## Os (P63/mmc, #194), unsupported 3.01-nm-thick nanosheet with (11-20) faces, made, 22-monolayer film, J ∥ [0001], 300 K
r2SCAN results
remark: not checked against measurements; magnetic here, unlike the bulk, perhaps spuriously; functionals differ widely on its moments
ballistic conductance per width: 37.0 G₀/nm
ballistic conductance per cross-sectional area: 0.952 ×10¹⁵ S/m²
ratio to the bulk's ballistic conductance per area: 0.662
ratio to the bulk's conductivity (at the same constant relaxation time): 0.448
share of the ballistic conductance in the majority spin channel: 53 %

## Cu (Fm-3m, #225), unsupported 1.07-nm-thick nanosheet with (100) faces, made, 6 layers of atoms, upper face decorated with ordered nitrogen adatoms (7.8 nm⁻²), J ∥ [011], T = 300 K
RPBE on rescaled r2SCAN geometries results
remark: not checked against measurements
ballistic conductance per width: 9.28 G₀/nm
ballistic conductance per cross-sectional area: 0.652 ×10¹⁵ S/m²
ratio to the bulk's ballistic conductance per area: 0.583
ratio to the bulk's conductivity (at the same constant relaxation time): 0.457
ratio to the clean film's ballistic conductance (along the same crystal direction): 0.595

## ZrSi2 (Cmcm), free-standing 0.55 nm thick (001) film, 3 atomic layers, 300 K, current along [100]
r2SCAN results
remark: not checked against measurements
ballistic conductance per width: 5.15 G₀/nm
ballistic conductance per cross-sectional area: 0.726 ×10¹⁵ S/m²
ratio to the bulk's ballistic conductance per area: 2.19
ratio to the bulk's conductivity (at the same constant relaxation time): 1.96

## Rh (Fm-3m, #225), unsupported 3.08-nm-thick nanosheet with (111) faces, made, 14 layers of atoms, upper face decorated with ordered hydrogen adatoms (8 nm⁻²), J ∥ [1-21], T = 300 K
PBEsol on rescaled r2SCAN geometries results
remark: not checked against measurements; functionals differ widely on its moments
ballistic conductance per width (Fermi level shifted by -0.2 eV): 70.1 G₀/nm
ballistic conductance per width (Fermi level shifted by -0.1 eV): 69.9 G₀/nm
ballistic conductance per width (Fermi level shifted by +0.1 eV): 67.3 G₀/nm
ballistic conductance per width (Fermi level shifted by +0.2 eV): 68.8 G₀/nm

## WC (P-6m2), free-standing 1.28 nm thick (0001) film, 9 atomic layers, both faces W-terminated, with 6.8 O atoms/nm² adsorbed in an ordered layer on the top face, 300 K, current along [1-100]
PBEsol on rescaled r2SCAN geometries results
remark: not checked against measurements
ballistic conductance per width: 6.16 G₀/nm
ballistic conductance per cross-sectional area: 0.375 ×10¹⁵ S/m²
ratio to the bulk's ballistic conductance per area: 1.24
ratio to the bulk's conductivity (at the same constant relaxation time): 1.24
ratio to the clean film's ballistic conductance (along the same crystal direction): 0.882

## Ta2N (P-3m1, #164), unsupported 1.78-nm-thick nanosheet with (10-10) faces, made, atomic layers: 20, termination: Ta on both faces, as-cut spacing to next Ta layer: 0.89 Å, temperature: 300 K, transport direction: [0001]
PBEsol + non-self-consistent spin-orbit coupling on rescaled r2SCAN geometries results
remark: not checked against measurements; functionals differ widely on its moments
ballistic conductance per width: 14.5 G₀/nm
ballistic conductance per cross-sectional area: 0.637 ×10¹⁵ S/m²
ratio to the bulk's ballistic conductance per area: 0.742
ratio to the bulk's conductivity (at the same constant relaxation time): 0.392

## Al3Ti (I4/mmm), free-standing 2.28 nm thick (112) film, D022 structure, 10 atomic layers, 300 K, current along [11-1]
r2SCAN results
remark: not checked against measurements; magnetic here, unlike the bulk, perhaps spuriously; functionals differ widely on its moments
ballistic conductance per width (Fermi level shifted by -0.2 eV): 12.1 G₀/nm
ballistic conductance per width (Fermi level shifted by -0.1 eV): 11.1 G₀/nm
ballistic conductance per width (Fermi level shifted by +0.1 eV): 9.77 G₀/nm
ballistic conductance per width (Fermi level shifted by +0.2 eV): 9.39 G₀/nm

## TaP (I41md, #109), unsupported 1.14-nm-thick nanosheet with (001) faces, made, 8 atomic layers thick, inequivalent surfaces, Ta-terminated top covered by an ordered nitrogen overlayer at 9 atoms nm⁻², T = 300 K, current ∥ the less conductive in-plane ⟨100⟩ axis
PBEsol on rescaled r2SCAN geometries results
remark: not checked against measurements
ballistic conductance per width (Fermi level shifted by -0.2 eV): 7.50 G₀/nm
ballistic conductance per width (Fermi level shifted by -0.1 eV): 6.54 G₀/nm
ballistic conductance per width (Fermi level shifted by +0.1 eV): 3.89 G₀/nm
ballistic conductance per width (Fermi level shifted by +0.2 eV): 3.01 G₀/nm

## OsSi (Pm-3m), free-standing 3.09 nm thick (100) film, 21 atomic layers, both faces Si-terminated, 300 K, current along [011]
r2SCAN results
remark: not checked against measurements; magnetic here, unlike the bulk, perhaps spuriously; functionals differ widely on its moments; another spin state competes
ballistic conductance per width: 17.0 G₀/nm
ballistic conductance per cross-sectional area: 0.428 ×10¹⁵ S/m²
ratio to the bulk's ballistic conductance per area: 0.935
ratio to the bulk's conductivity (at the same constant relaxation time): 0.654
share of the ballistic conductance in the better-conducting spin channel: 50 %

## TiSi2 (Fddd, #70), unsupported 0.87-nm-thick nanosheet with (111) faces, made, a < b < c setting, 14 atomic layers, Si-terminated on both faces with the cut 0.28 Å above the next Si layer, ordered Cl adlayer of 4.4 atoms/nm² on the top face, 300 K, current along [10-1]
r2SCAN results
remark: not checked against measurements
ballistic conductance per width: 4.21 G₀/nm
ballistic conductance per cross-sectional area: 0.376 ×10¹⁵ S/m²
ratio to the bulk's ballistic conductance per area: 0.645
ratio to the bulk's conductivity (at the same constant relaxation time): 0.350

## Al3Ir (P63/mmc), free-standing 0.83 nm thick (10-10) film, 7 atomic layers, both faces Al-terminated, 300 K, current along [1-210]
r2SCAN results
remark: not checked against measurements
ballistic conductance per width: 3.87 G₀/nm
ballistic conductance per cross-sectional area: 0.360 ×10¹⁵ S/m²
ratio to the bulk's ballistic conductance per area: 1.53
ratio to the bulk's conductivity (at the same constant relaxation time): 1.90

## Nb (Im-3m), free-standing 1.17 nm thick (110) film, 5 atomic layers, with 6.4 F atoms/nm² adsorbed in an ordered layer on the top face, 300 K, current along [1-1-1]
r2SCAN results
remark: not checked against measurements
ballistic conductance per width (Fermi level shifted by -0.2 eV): 18.2 G₀/nm
ballistic conductance per width (Fermi level shifted by -0.1 eV): 17.4 G₀/nm
ballistic conductance per width (Fermi level shifted by +0.1 eV): 15.8 G₀/nm
ballistic conductance per width (Fermi level shifted by +0.2 eV): 14.9 G₀/nm

## HfSi2 (Cmcm, #63), unsupported 1.89-nm-thick nanosheet with (110) faces, made, atomic layers: 32, termination: Si on both faces, as-cut spacing to next Si layer: 0.38 Å, temperature: 300 K, transport direction: [001]
PBEsol on rescaled r2SCAN geometries results
remark: not checked against measurements
ballistic conductance per width: 6.20 G₀/nm
ballistic conductance per cross-sectional area: 0.255 ×10¹⁵ S/m²
ratio to the bulk's ballistic conductance per area: 0.606
ratio to the bulk's conductivity (at the same constant relaxation time): 0.304

## PdSi (Pnma), free-standing 0.69 nm thick (010) film, 4 atomic layers, 300 K, current along [100]
PBEsol on rescaled r2SCAN geometries results
remark: not checked against measurements
ballistic conductance per width: 5.15 G₀/nm
ballistic conductance per cross-sectional area: 0.582 ×10¹⁵ S/m²
ratio to the bulk's ballistic conductance per area: 0.963
ratio to the bulk's conductivity (at the same constant relaxation time): 0.715

## Pt (Fm-3m, #225), unsupported 1.13-nm-thick nanosheet with (111) faces, made, 5 layers of atoms, upper face decorated with ordered oxygen adatoms (7.5 nm⁻²), J ∥ [10-1], T = 300 K
RPBE on rescaled PBEsol geometries results
remark: not checked against measurements
ballistic conductance per width (Fermi level shifted by -0.2 eV): 19.1 G₀/nm
ballistic conductance per width (Fermi level shifted by -0.1 eV): 18.4 G₀/nm
ballistic conductance per width (Fermi level shifted by +0.1 eV): 14.4 G₀/nm
ballistic conductance per width (Fermi level shifted by +0.2 eV): 13.2 G₀/nm

## Os2Al3 (I4/mmm, #139), unsupported 0.36-nm-thick nanosheet with (101) faces, made, atomic layers: 6, termination: Al on both faces, as-cut spacing to next Al layer: 0.59 Å, temperature: 300 K, transport direction: [010]
RPBE on rescaled r2SCAN geometries results
remark: not checked against measurements
ballistic conductance per width: 2.68 G₀/nm
ballistic conductance per cross-sectional area: 0.563 ×10¹⁵ S/m²
ratio to the bulk's ballistic conductance per area: 1.05
ratio to the bulk's conductivity (at the same constant relaxation time): 0.592